First-principles data

Crystal  Space group  System  Method  Remark  Result
Al6N5As  P31m, no. 157  -  MACE-MPA-0 (machine-learned potential)  -  bulk modulus B0 169 GPa
Al2Sc2La  P4/mbm, no. 127  (100) facet, 8.5 Å thick film  GAM  -  electronic density of states near the Fermi level (within about 0.2 eV) 1.363 states/eV per atom
CuURbS3  Cmcm, no. 63  Cl on the S site (Cl_S) (5-fold site), substituted fraction x = 1/18  BEEF-vdW  -  electronic density of states near the Fermi level (within about 0.4 eV) 0.656 states/eV per atom; DOS spin polarization near EF 99.54 %; total spin moment ms of the cell 13 μ_B; maximum local spin moment 2.283 μ_B
BaPt2Sb2  C2/m  (110) surface, 14.3 Å film  DFT (LDA)  -  vacuum work function 3.72 eV
BiRhSr  P21/m, no. 11  (010) facet, 6.8 Å thick film  HSEsol  -  vacuum work function 3.40 eV
VTiHf2N4  R-3m, no. 166  (11-20) facet, 7.7 Å thick film  DFT-HSE06  -  electronic density of states near the Fermi level (within about 0.2 eV) 0.230 states/eV per atom; DOS spin polarization near EF -36.48 %; maximum local spin moment 1.485 μ_B
AgFrS  Cmcm, no. 63  neutral Fr vacancy (V_Fr), calculated in a cell of 24 atoms  DFT-HSE06  -  computed largest Eg near the Fermi energy 2.745 eV; computed E_LUMO − E_HOMO 0.000 eV
Ga2InBAs4  R3m, no. 160  (11-20) facet, 9.8 Å thick film  HSE03  -  computed minimum direct band gap 1.085 eV
NiCoCuS4  Imma, no. 74  neutral Cu vacancy (V_Cu), 28-atom supercell, referenced to the pure elements  DFT-r2SCAN  -  energy of formation 1.33 eV
CaYAuGe  F-43m  Al substituting for Ge, 1 in 8  DFT-PBEsol  -  electronic density of states near the Fermi level (within about 0.4 eV) 0.351 states/eV per atom
Mo3TaC2N2  P-6m2, no. 187  -  r²SCAN+SOC  -  electronic density of states near the Fermi level (within about 0.2 eV) 0.238 states/eV per atom
Zn4PdHf  P4/mmm, no. 123  (110) facet, 10.6 Å thick film  DFT (LDA)  doubtful: it includes the strain energy of another functional's geometry  surface energy σ 1.93 J/m2
AlV8Ge2  C2/m, no. 12  (001) facet, 5.6 Å thick film  DFT-PBEsol  -  computed energy gap 0.00 eV
In2Ga4AlSb7  Imm2  neutral Sb-on-In antisite, 28-atom cell, from the pure elements  r²SCAN+D4  doubtful: it includes the strain energy of another functional's geometry  energy of formation 1.75 eV
Hf3Pd12Ag  P4/mmm  neutral Pd vacancy (site 2 of 5), 32-atom cell  GAM  -  electronic density of states near the Fermi level (within about 0.4 eV) 0.337 states/eV per atom
AlGa2AsTeS2  Cm, no. 8  -  MACE-MPA-0 (machine-learned potential)  -  formation enthalpy -0.53 eV atom⁻¹
Al8RuCo3Ta2Ti2  Fmm2, no. 42  -  DFT-r2SCAN  -  formation enthalpy -0.32 eV atom⁻¹
InAg4Sc5  P4/mmm, no. 123  (110) facet, 4.8 Å thick film  HSEsol  -  computed energy gap 0.00 eV
Hf3RuCu2  P4/mmm  -  PET-OMAD-S (machine-learned potential)  -  shear modulus (VRH average) 55.46 GPa; E_Hill 147.2 GPa; single-crystal elastic constant C11 219.8 GPa; single-crystal elastic constant C12 105.5 GPa; single-crystal elastic constant C13 111.4 GPa; single-crystal elastic constant C33 185.6 GPa
Mo2W2Ta3  P-1, no. 2  -  DFT-PBEsol  -  bulk modulus B0 261 GPa
CoRuSrO6  P312, no. 149  -  PBEsol+SOC  -  maximum local spin moment 0.619 μ_B; maximum absolute local orbital moment 0.052 μ_B
GaSn2Sb  I-42d  (110) surface, 11.2 Å film  HSEsol  -  computed energy gap 0.00 eV
V3Ti  P4/nmm, no. 129  (100) facet, 4.5 Å thick film  DFT-HSE06  doubtful: it includes the strain energy of another functional's geometry  surface energy σ 2.30 J/m2
BaPdP  I41md  (100) surface, 6.6 Å film  DFT-HSE06  -  vacuum work function 3.17 eV